Zr2WC2 in P4/mbm by r²SCAN+SOC => density of states within about 0.2 eV of the Fermi level 0.242 states/eV per atom
Ti7Bi in I4/mmm, under biaxial strain of -1.5% in the (110) plane by DFT (PBEsol) => density of states within about 0.2 eV of the Fermi level 1.367 states/eV per atom, energy relative to the unstrained cell 6.358 meV/atom, mean in-plane stress, positive in tension -3.843 GPa
WMoIr2Ru4 in Amm2 by DFT (PBEsol) => density of states within about 0.2 eV of the Fermi level 0.680 states/eV per atom
TaPd2Au in I4/mmm by SCAN+rVV10 => density of states within about 0.2 eV of the Fermi level 0.543 states/eV per atom, mean Fermi velocity 3.922 10⁵ m/s